We ran PBEsol on a neutral vacant B site in V5GaB2 in I4/mcm, tetragonal (32-atom supercell, referenced to the pure elements) and found that its defect formation energy is 3.61 eV.

We ran MACE-MPA-0 (machine-learned potential) on a neutral vacant O site (next to 2 Al and 1 In) in In2GaAlO6 in P1, triclinic (30-atom supercell, referenced to the pure elements) and found that its defect formation energy is 3.89 eV.

We ran MACE-MPA-0 (machine-learned potential) on a neutral vacant W site in HfWSi in Pnma, orthorhombic (24-atom supercell, referenced to the pure elements) and found that its defect formation energy is 2.20 eV.

We ran PBEsol on a neutral H interstitial in AgVF6 in C2/m, monoclinic (32-atom supercell, referenced to the pure elements) and found that its defect formation energy is -0.16 eV.

We ran PBEsol on a neutral Zn-on-Cd antisite defect in CdZn5S6 in Cm, monoclinic (48-atom supercell, referenced to the pure elements) and found that its defect formation energy is -0.46 eV.

When a neutral Al-on-Mo antisite defect in MoIr5Al4 in P4/mmm, tetragonal (40-atom supercell, referenced to the pure elements) is calculated with PET-OMat-S (machine-learned potential), the defect formation energy is -0.11 eV.

We ran r2SCAN+D3(BJ) on a neutral S-on-Se antisite (site 2 of 8) in TiSn4S2Se8 in P3m1 (60-atom cell, from the pure elements) (remark: doubtful: the cells may differ in a second way, such as a distortion that only some of them made, so their differences needn't come from the stated change) and found that its defect formation energy is -0.26 eV.

When a neutral Sn-on-Te antisite defect (site 1 of 3) in ordered Sn0.8Ge0.2Te in C2/m, monoclinic (30-atom supercell, referenced to the pure elements) is calculated with PBEsol (remark: doubtful), the defect formation energy is 1.01 eV.

When a neutral vacant Al site in Sc3RuGa2Al3 in P31m, trigonal (27-atom supercell, referenced to the pure elements) is calculated with PET-MAD-S 1.6 (machine-learned potential), the defect formation energy is 2.74 eV.

We ran PBEsol on a neutral Pt vacancy in MgPt4PdSb in P4/mmm (28-atom cell, from the pure elements) and found that its defect formation energy is 1.50 eV.

We ran PBEsol on a neutral Mo-on-W antisite (next to 2 Mo and 6 W) in W8Mo in I4/mmm (27-atom cell, W-rich) and found that its defect formation energy is 0.01 eV.

We ran MACE-MPA-0 (machine-learned potential) on a neutral Ag-on-Au antisite defect (site 3 of 4) in Au9Ag2Sn in P4/mmm, tetragonal (24-atom supercell, referenced to the pure elements) and found that its defect formation energy is -0.10 eV.

When a neutral P vacancy (next to 2 Ga and 2 In) in In2Ga3P4As in Cm (30-atom cell, from the pure elements) is calculated with HSE06 (remark: doubtful: it includes the strain energy of another functional's geometry), the defect formation energy is 3.39 eV.

When a neutral vacant Si site (site 6 of 6) in SnSi3C2Ge2 in P3m1, trigonal (48-atom supercell, referenced to the pure elements) is calculated with PET-OMat-S (machine-learned potential), the defect formation energy is 1.59 eV.

We ran HSE06 on a neutral Ti-on-vanadium antisite defect in TiV4Mo3 in P4/mmm, tetragonal (32-atom supercell, referenced to the pure elements) (remark: doubtful: it includes the strain energy of another functional's geometry) and found that its defect formation energy is 0.19 eV.

We ran BEEF-vdW on a neutral N interstitial in Co2AlGe2 in P-3m1, trigonal (30-atom supercell, referenced to the pure elements) (remark: doubtful: it includes the strain energy of another functional's geometry) and found that its defect formation energy is 2.24 eV.

When a neutral vacant Pt site (site 4 of 5) in Y2Pt8P in Cm, monoclinic (33-atom supercell, referenced to the pure elements) is calculated with optB88-vdW (remark: doubtful: it includes the strain energy of another functional's geometry), the defect formation energy is 1.39 eV.

We ran r2SCAN on a neutral vacant As site (site 6 of 6) in Al7PAs6 in R3m, rhombohedral (42-atom supercell, referenced to the pure elements) and found that its defect formation energy is 4.55 eV.

When a neutral Cu-on-In antisite defect in La3Pd2CuIn3 in P31m, trigonal (27-atom supercell, referenced to the pure elements) is calculated with AM05 (remark: doubtful: it includes the strain energy of another functional's geometry), the defect formation energy is 1.43 eV.

When a neutral vacant Ca site in CaAl2Si2 in P63/mmc, hexagonal (30-atom supercell, referenced to the pure elements) is calculated with r2SCAN, the defect formation energy is 3.21 eV.

When a neutral Pd-on-Sn antisite defect (site 2 of 3) in Sr2PdCu3Sn4 in P-4m2, tetragonal (30-atom supercell, referenced to the pure elements) is calculated with PET-OMat-S (machine-learned potential), the defect formation energy is 0.17 eV.

We ran MS-B86bl on a neutral vacant Zr site in Zr2Fe3Ge in P63/mmc, hexagonal (36-atom supercell, referenced to the pure elements) (remark: doubtful: it includes the strain energy of another functional's geometry) and found that its defect formation energy is 3.05 eV.

We ran HSE06 on a neutral vacant In site in AgZnIn in P3m1, trigonal (27-atom supercell, referenced to the pure elements) (remark: doubtful: it includes the strain energy of another functional's geometry) and found that its defect formation energy is 0.35 eV.

When a neutral Ti-on-Zn antisite defect in Ti2Ni9Zn in P4/mmm, tetragonal (48-atom supercell, referenced to the pure elements) is calculated with r2SCAN (remark: doubtful), the defect formation energy is -1.28 eV.